Simulation summary

Crystal, Functional, Remark, Conduction band offset (Ag2SO4 relative to GeSb2Te4) [eV]
Ag2SO4(001) (Fddd)/GeSb2Te4(0001) (R-3m) heterointerface, r2SCAN+rVV10 with HSE06 band edges, this method missed its lab check, 1.39